First-principles data

[rev-vdW-DF2//r2SCAN+rVV10] clean Ru(0001), dimethylbis(methylcyclopentadienyl)hafnium adsorbed on a full inhibitor layer of butanethiol (bound by BuSH → C4H9S* + ½ H2; 5.7 per nm²), less one molecule per cell,, 1.57 nm² of surface per supercell (remark: not checked against measurements): E_ads of the molecule (negative = bound) = -0.63 eV
[rev-vdW-DF2//r2SCAN+rVV10] bare TiN(100), Mo(CO)6 adsorbed on a full inhibitor layer of aniline (bound by aniline → C6H6N* + ½ H2; 4.5 per nm²), 1.78 nm² cell (remark: not checked against measurements): E_ads of the molecule (negative = bound) = -0.24 eV
[r2SCAN+rVV10] amorphous Al2O3 with 7.2 OH per nm², bis(acetylacetonato)dioxomolybdenum adsorbed on a full inhibitor layer of acetylacetone (enol) (bound by Hacac + OH* → C5H7O2* + H2O; 3.6 per nm²), less one molecule per cell,, 1.11 nm² cell (remark: not checked against measurements; crowded by its periodic images; one patch of a glass that a learned potential made; the slab has a lower form): E_ads of the molecule (negative = bound) = -1.10 eV
[rev-vdW-DF2//r2SCAN+rVV10] a-TiO2 with a surface OH coverage of 4.1 per nm², tetrakis(dimethylamido)titanium adsorbed on a full inhibitor layer of acetylacetone (enol) (bound by Hacac + OH* → C5H7O2* + H2O; 2.0 per nm²), 1.46 nm² of surface per supercell (remark: not checked against measurements; one patch of a glass that a learned potential made): E_ads of the molecule (negative = bound) = -0.89 eV
[optB88-vdW//r2SCAN+rVV10] amorphous MoO3 with 4.1 OH/nm² (model of the native oxide on Mo), tetrakis(dimethylamido)hafnium adsorbed on a full inhibitor layer of butylphosphonic acid (bound by BuPO3H2 + OH* → PC4H10O3* + H2O; 3.4 per nm²), 1.46 nm² of surface per supercell (remark: not checked against measurements; includes a rearrangement of the surface; its electronic state is in doubt; one patch of a glass that a learned potential made): E_ads of the molecule (negative = bound) = -1.52 eV
[optB88-vdW//r2SCAN+rVV10] a-SiO2 with a surface OH coverage of 4.1 per nm², bis(N,N'-diisopropylacetamidinato)cobalt adsorbed on a full inhibitor layer of (dimethylamino)trimethylsilane (bound by SiMe3(NMe2) + H* → SiC3H9* + C2H7N; 2.8 per nm²), 1.45 nm² of surface per supercell (remark: not checked against measurements; one patch of a glass that a learned potential made; the slab has a lower form): E_ads of the molecule (negative = bound) = -1.17 eV
[optB88-vdW//r2SCAN+rVV10] Cu2O(100) with a bridging OH density of 5.6 nm⁻², as a model of the native oxide on Cu, tetrakis(dimethylamido)hafnium adsorbed on a full inhibitor layer of acetic acid (bound by AcOH + OH* → C2H3O2* + H2O; 5.6 per nm²), less one molecule per cell,, 1.43 nm² of surface per supercell (remark: not checked against measurements): E_ads of the molecule (negative = bound) = -0.79 eV
[r2SCAN+rVV10] clean Cu(111), dimethylbis(methylcyclopentadienyl)hafnium adsorbed on a full inhibitor layer of butanethiol (bound by BuSH → C4H9S* + ½ H2; 6.1 per nm²), less one molecule per cell,, 1.48 nm² of surface per supercell (remark: not checked against measurements): E_ads of the molecule (negative = bound) = -0.67 eV
[r2SCAN+rVV10] bare (010) surface plane of NiSi (Pnma indexing, shortest cell edge along b), bis(ethylcyclopentadienyl)ruthenium adsorbed on a full inhibitor layer of (dimethylamino)trimethylsilane (bound by SiMe3(NMe2) → SiC5H14N* + ½ H2; 0.9 per nm²), 1.13 nm² of surface per supercell (remark: not checked against measurements; the slab has a lower form): E_ads of the molecule (negative = bound) = -1.16 eV
[rev-vdW-DF2//r2SCAN+rVV10] Si(100)-(2×1), with one H on each dimer atom, carrying the product of RuO4 → RuO3* + O* (with further changes of bonds, opening one of the surface's Si-Si bonds, with one of its O inserted into a bond of the surface), H2 adsorbed, 1.18 nm² of surface per supercell (remark: not checked against measurements; the precursor's own reaction is doubtful; the reference surface relaxed to a lower form): E_ads of the molecule (negative = bound) = -0.07 eV
[r2SCAN+rVV10] pristine W-terminated WC(0001) surface, HfCl4 adsorbed on a full inhibitor layer of aniline (bound by aniline → C6H6N* + ½ H2; 3.4 per nm²), 0.88 nm² of surface per supercell (remark: not checked against measurements; the layer has a lower form): E_ads of the molecule (negative = bound) = -0.96 eV
[optB88-vdW//r2SCAN+rVV10] bare amorphous HfO2, bis(ethylbenzene)molybdenum adsorbed, 1.19 nm² cell (remark: not checked against measurements; crowded by its periodic images; one patch of a glass that a learned potential made): E_ads of the molecule (negative = bound) = -1.62 eV
[optB88-vdW//r2SCAN+rVV10] hydroxylated hexagonal La2O3(0001) (10.0 OH/nm²), MoCl5 adsorbed on a full inhibitor layer of butanethiol (bound by BuSH + OH* → C4H9S* + H2O; 5.8 per nm²), less one molecule per cell,, 1.20 nm² of surface per supercell (remark: not checked against measurements; the slab has a lower form; the surface has many forms, and lower ones may exist): E_ads of the molecule (negative = bound) = -1.04 eV
[r2SCAN+rVV10] clean Mo(110), triisobutylaluminium adsorbed on a full inhibitor layer of aniline (bound by aniline → C6H6N* + ½ H2; 2.6 per nm²), less one molecule per cell,, 1.54 nm² of surface per supercell (remark: not checked against measurements): E_ads of the molecule (negative = bound) = -1.89 eV
[RPBE//r2SCAN+rVV10] bare C54-TiSi2(001), methoxo(methyl)bis(methylcyclopentadienyl)hafnium adsorbed, 1.57 nm² cell (remark: not checked against measurements; a lower, reacted state exists; the slab has a lower form): E_ads of the molecule (negative = bound) = 0.63 eV
[optB88-vdW//r2SCAN+rVV10] pristine NiAl(110), bis(ethylcyclopentadienyl)ruthenium adsorbed, 0.92 nm² of surface per supercell (remark: not checked against measurements; crowded by its periodic images): E_ads of the molecule (negative = bound) = -1.09 eV
[HSE06-D3(BJ)//r2SCAN+rVV10] amorphous Si3N4 with 4.3×10¹⁴ cm⁻² NH2 and 4.3×10¹⁴ cm⁻² NH, MoCl5 adsorbed on a full inhibitor layer of phenol (bound by phenol → C6H5O* + H*; 1.7 per nm²), less one molecule per cell,, 1.16 nm² of surface per supercell (remark: not checked against measurements; its electronic state is in doubt; one patch of a glass that a learned potential made; the slab has a lower form): E_ads of the molecule (negative = bound) = -1.74 eV
[rev-vdW-DF2//r2SCAN+rVV10] clean W(110), MoCl5 adsorbed on a full inhibitor layer of pinacolborane (bound by HBpin → BC6H12O2* + ½ H2; 2.7 per nm²), less one molecule per cell,, 1.48 nm² of surface per supercell (remark: not checked against measurements): E_ads of the molecule (negative = bound) = -6.11 eV
[rev-vdW-DF2//r2SCAN+rVV10] MoOF4-reacted amorphous WO3 (4.1 OH/nm², tungsten native-oxide model), i.e. after O-H* + MoOF4 → O-MoOF3* + HF, H2 adsorbed, 1.46 nm² of surface per supercell (remark: not checked against measurements; one patch of a glass that a learned potential made; the precursor's own reaction is doubtful): E_ads of the molecule (negative = bound) = -0.17 eV
[r2SCAN+rVV10] β-Mo2N-type W2N(001), tetragonal, bare, HfCl4 adsorbed on a full inhibitor layer of (dimethylamino)trimethylsilane (bound by SiMe3(NMe2) → SiC5H14N* + ½ H2; 2.0 per nm²), less one molecule per cell,, 1.46 nm² of surface per supercell (remark: not checked against measurements; its electronic state is in doubt; the slab has a lower form): E_ads of the molecule (negative = bound) = -3.76 eV
[RPBE//r2SCAN+rVV10] clean Ta(110), tetrakis(dimethylamido)hafnium adsorbed, 1.23 nm² of surface per supercell (remark: not checked against measurements): E_ads of the molecule (negative = bound) = -0.10 eV
[r2SCAN+rVV10] bare TaN(100) (cubic, distorted), pentakis(dimethylamido)tantalum adsorbed on a full inhibitor layer of bis(dimethylamino)dimethylsilane (bound by SiMe2(NMe2)2 → SiC4H12N* + C2H6N*; 1.3 per nm²), less one molecule per cell,, 1.54 nm² of surface per supercell (remark: not checked against measurements; its electronic state is in doubt; the ideal slab's distortion is peculiar to this cell): E_ads of the molecule (negative = bound) = -2.19 eV